Computed values

formula	space group	system	functional	remark	result	measured
WSeS	C2/m	atomically thin sheet, 3 layers thick	r²SCAN+D3(BJ)	-	mean distance to the nearest neighbour 2.443 Å; height between the outermost atoms 16.31 Å; mean spacing of the layers 6.441 Å	-
Hf2Zr2Se5Te3	Pm	atomically thin sheet, 1L nanosheet	optB88-vdW	doubtful: the k-mesh, or the interpolation on it, may be too coarse	density of states within about 0.2 eV of the Fermi level 0.139 states/eV per atom	-
ZrTe2	C2/m	-	PBE+D3(BJ)	-	lattice constant a 6.713 Å; lattice constant b 3.875 Å; lattice constant c 6.545 Å; density 6.758 g/cm³; mean distance to the nearest neighbour 2.887 Å; mean distance from Zr to its 6 nearest neighbours 2.888 Å	ZrTe2 (P-3m1): density 6.38 g/cm³
Ti4TaNb2Al9	Pmmm	neutral Ta-on-Nb antisite (site 1 of 2), 32-atom cell	DFT-LDA	-	density of states within about 0.4 eV of the Fermi level 0.616 states/eV per atom	-
SnSi7Ge8	Pm	neutral Si-on-Ge antisite defect (site 7 of 8), 32-atom supercell, elemental reference states	DFT (PBE)	doubtful: it includes the strain energy of another functional's geometry	formation energy -0.07 eV	-
Ga5AlAs6	P3m1	neutral Al interstitial, 36-atom cell, from the pure elements	PBE+D3(BJ)	doubtful: it includes the strain energy of another functional's geometry	formation energy 1.75 eV	-
Nb3Te4	P63/m	(0001) surface, 5.5 Å film	r2SCAN meta-GGA	-	work function 4.53 eV	-
CsInO2	P63/mmc	(11-20) surface plane, film thickness 3.4 Å	LAK	doubtful: it includes the strain energy of another functional's geometry	surface energy 0.28 J/m²	-
GeSiCSn	R3m	(11-20) surface plane, film thickness 3.7 Å	DFT (PBE)	-	ionization energy 4.89 eV	-
MoW2VS8	Pmm2	-	DFT (PBE)	doubtful: it includes the strain energy of another functional's geometry	formation energy -0.89 eV per atom	-
KRb2Bi	F-43m	-	PBE+D3	doubtful: the gap is so narrow that the bands may be inverted	hole mass (harmonic mean over directions) 0.811 m_e	-
AuGaPAs	R3m	(11-20) surface plane, film thickness 7.8 Å	DFT (PBE)	-	surface energy 0.39 J/m²	-